First-principles data

Within AM05, cubic Be4S3O (space group P-43m) is found to have a lowest ω_opt(Γ) (< 0 if imaginary) of 239.4 cm^-1, a mean electronic dielectric constant ε_∞ of 5.229, a mean long-wavelength refractive index of 2.287 and an optical birefringence (extraordinary minus ordinary) of 0.000.

hexagonal BiAlCu (space group P63mc) was studied in GGA-PBEsol, where its lowest ω_opt(Γ) (< 0 if imaginary) equals 28.48 cm^-1.

orthorhombic MoTi3 (space group Cmcm) was studied in HSE, where its lowest ω_opt(Γ) (< 0 if imaginary) equals -173.9 cm^-1.

Within GGA-PBEsol, rhombohedral aluminum selenide (space group R-3c) is found to have a lowest ω_opt(Γ) (< 0 if imaginary) of 109.1 cm^-1.

Within HSE06+D3(BJ), triclinic WSeCl4 (space group P-1) is found to have a lowest ω_opt(Γ) (< 0 if imaginary) of 39.44 cm^-1.

Within HSE, orthorhombic NiY2Si (space group Amm2) (in the Y2IrSi lattice) is found to have a lowest ω_opt(Γ) (< 0 if imaginary) of 112.4 cm^-1.

GaPSSe3 (space group P1) was studied in GGA-PBEsol, where its lowest ω_opt(Γ) (< 0 if imaginary) equals 53.08 cm^-1, its mean electronic dielectric constant ε_∞ equals 7.438 and its mean long-wavelength refractive index equals 2.727.

Within PET-OMat-S+D3(BJ) (machine-learned potential), rhombohedral BiCsS2 (space group R3m) is found to have a lowest ω_opt(Γ) (< 0 if imaginary) of 44.30 cm^-1.

Within r²SCAN, orthorhombic CrHf2N (space group Immm) (in the Hf2TiN lattice) is found to have a lowest ω_opt(Γ) (< 0 if imaginary) of 121.7 cm^-1.

Within MACE-MPA-0 (machine-learned potential), tetragonal LiGeP2 (space group I-42d) is found to have a lowest ω_opt(Γ) (< 0 if imaginary) of 82.78 cm^-1.

Within r²SCAN, tetragonal MgRbH2F (space group P4/mmm) (uniaxially strained by +2.25% along [110], zero transverse strain) is found to have a lowest ω_opt(Γ) (< 0 if imaginary) of 147.4 cm^-1, a mean electronic dielectric constant ε_∞ of 2.848 and a mean long-wavelength refractive index of 1.688.

Within SevenNet-l3i5+D3(BJ) (machine-learned potential), Al5PAsSb3 (space group Imm2) is found to have a lowest ω_opt(Γ) (< 0 if imaginary) of 51.80 cm^-1.